Calculated properties

Q: What does RPBE on rescaled rev-vdW-DF2 geometries give for one Ru-for-Sc substitution 2.6 Å deep in ScSi(010) with Sc termination (axes c < a < b) (remark: the same calculation in rev-vdW-DF2 missed its lab check on pure metals; reference state: run without spin, though it may be magnetic)?
A: The segregation energy ΔE_seg referenced to a like site 4.8 Å beneath the surface (negative values favour this site) is 0.18 eV.

Q: What does r2SCAN+rVV10//rev-vdW-DF2 give for the reaction CCHCHCCCO* → CCHCHCC* + CO* on Mo(111) (remark: not checked against measurements)?
A: The reaction energy with each species adsorbed separately is -0.17 eV.